At the HSE06 on r2SCAN geometries level, an In atom (bonded to 5 O at 2.08 to 2.21 Å) in amorphous InGaZnO4 (defect-free, quenched sample 7) (remark: such values missed their lab check, which had only other elements; a learned potential made the glass) shows a quadrupole coupling C_Q of ¹¹⁵In of 304 MHz.
At the r²SCAN level, an In atom (bonded to 6 O at 2.10 to 2.52 Å) in amorphous In-Ga-Zn oxide (In:Ga:Zn = 5:1:3) (defect-free, quenched sample 1) (remark: such values missed their lab check, which had only other elements; a learned potential made the glass) shows a quadrupole coupling C_Q of ¹¹⁵In of 259 MHz and a field-gradient asymmetry η of 0.58.